{"compound": "NiS", "system": "(001)-oriented slab, t ≈ 14 Å, outermost S atoms replaced with Te", "method": "PBE", "density of electronic states g(E) within roughly 0.2 eV on either side of the Fermi level [states/eV per atom]": 0.718}
{"compound": "rhombohedral PtAu", "space_group": "R-3m", "system": "(10-10)-oriented surface, t_film = 6.5 Å", "method": "PBEsol", "density of electronic states g(E) within roughly 0.2 eV on either side of the Fermi level [states/eV per atom]": 0.912}
{"compound": "tetragonal AgZr2", "space_group": "I4/mmm", "method": "PBEsol", "density of electronic states g(E) within roughly 0.2 eV on either side of the Fermi level [states/eV per atom]": 0.623, "mean Fermi velocity ⟨vF⟩ [10⁵ m/s]": 4.172}
{"compound": "orthorhombic FeNiB2", "space_group": "Pmn21", "system": "(100)-oriented surface, t_film = 6.1 Å", "method": "PBE", "remark": "doubtful", "density of electronic states g(E) within roughly 0.2 eV on either side of the Fermi level [states/eV per atom]": 0.528}